First-principles data

When NaRbS (P4/nmm, no. 129) is calculated with GGA-PBEsol, the effective mass of electrons is 0.27 m_0.
When NaRb₅Se₃ (P-62m, no. 189) is calculated with GGA-PBEsol, the effective mass of electrons is 0.25 m_0.
We ran r²SCAN on rutile-type CaBr₂ (P4₂/mnm, no. 136) (at a pressure of 3 GPa) (remark: doubtful) and found that its effective mass of electrons is 0.73 m_0.
We ran GGA-PBEsol on Ga₂InSc₂N₅ (R-3m, no. 166) and found that its effective mass of electrons is 0.43 m_0.
We ran GLLB-SC on AlGaO₃ (P2₁, no. 4) (under uniaxial strain of +0.75% in the [100] direction) and found that its effective mass of electrons is 0.47 m_0.
We ran mBJ on antifluorite PbMg₂ (at a pressure of 6 GPa) (remark: doubtful: the gap is so narrow that the bands may be inverted) and found that its effective mass of electrons is 0.25 m_0. In experiments on PbMg2 (Fm-3m) at ambient pressure, the electron mass is 0.04 m_e.
We ran GGA-PBE on Mg4AlNbO8 (I-4) (+3.38% shear strain between [001] and [100]) and found that its effective mass of electrons is 0.43 m_0.
We ran GGA-PBEsol on rutile SnO₂ and found that its effective mass of electrons is 0.16 m_0. In the lab, it shows an electron mass of 0.3 m_e (density-of-states).
When Al₄ZnCdO₈ (F-43m, no. 216) (at a pressure of 20 GPa) is calculated with mBJ, the effective mass of electrons is 0.43 m_0.
When InBN₂ (P3m1, no. 156) is calculated with GGA-PBE, the effective mass of electrons is 0.17 m_0.
We ran GGA-PBEsol on a 2D slab of Sb₂O₂ClBr and found that its effective mass of electrons is 0.26 m_0.
We ran GLLB-SC on a 2D slab of Sn₃Ge₅S₄Se₄ (+1% in-plane biaxial strain) and found that its effective mass of electrons is 0.21 m_0.